β-Si3N4 by HSE06 → calculated energy band gap 5.75 eV; vs experiment: Si3N4 (amorphous): band gap = 5.0 eV (298 K)
Ga2In2STe3 in P3m1, Pb_In defect (next to 1 In and 3 Te), 1-in-8 replacement by r²SCAN+D3(BJ) (remark: doubtful: the moment doesn't fit the electron count, so bands are partly filled on this k-mesh) → total spin magnetic moment of the cell 0.772 μ_B, largest on-site spin moment 0.131 μ_B
AlGa5SiAs5 in R3, long dopant–dopant distance by SevenNet-l3i5 (machine-learned potential) → energy change ΔE on forming the pair from isolated defects 0.024 eV
GaMg2Li in Fm-3m, In_Li defect, 1-in-8 replacement by PBE (remark: doubtful: the k-mesh, or the interpolation on it, may be too coarse) → average DOS within approximately ±0.4 eV of the Fermi level 0.246 states/eV per atom
ε-SnCu3 (100) surface in Pmmn, 8.5 Å slab by r²SCAN+rVV10 → work function φ 4.73 eV
In2SeS in R3m by PBE+D3(BJ) → elastic stiffness constant C13 14.13 GPa, elastic stiffness constant C33 34.88 GPa, elastic stiffness constant C44 10.47 GPa
monoclinic Ga2O3 (100) surface, 17.9 Å slab by PBEsol → calculated energy band gap 2.21 eV; vs experiment: bulk Ga2O3 (β, C2/m): optical gap = 4.7 eV (single crystal, (100) face, UV transmission)
rock-salt KCl in Fm-3m, (001) surface, 6.2 Å film by PBEsol → surface energy 0.13 J m-2; vs experiment: surface energy = 0.11 J/m² ((001) face, extrapolated to 0 K, cleavage or contact angle)